Calculated properties

Compound	Symmetry	System	Functional	Remark	Result
tetragonal Ga4NPSbAs	I-4, No. 82	-	PBEsol	doubtful	static relative permittivity 17.8
tetragonal SnSi6C7	I-4m2, No. 119	-	PBEsol	-	lowest ω_opt(Γ) (< 0 if imaginary) 116.6 cm-1
In3AlAs2Sb2	Cmm2	+1% uniaxial strain along [010], other dimensions held	r2SCAN	-	lowest ω_opt(Γ) (< 0 if imaginary) 46.78 cm-1
TiMoPd	P4/nmm	-	HSE06	-	lowest ω_opt(Γ) (< 0 if imaginary) 100.7 cm-1
ScGaAlN3	Imm2	-2% biaxial strain in the (001) plane	B1WC	-	computed band gap Eg 2.65 eV
wolframite-type NbScO4	P2/c, No. 13	+2% (001) biaxial strain	r2SCAN	-	static relative permittivity 25.5
KCdP	P63/mmc	-	vdW-DF3-opt1	-	GH 22.82 GPa; VRH Young's modulus 55.98 GPa; single-crystal elastic constant C11 102.6 GPa; single-crystal elastic constant C12 38.78 GPa; single-crystal elastic constant C13 12.87 GPa
orthorhombic InAl4P3Se3	Pmm2, No. 25	-	PBEsol	doubtful	static relative permittivity 10.3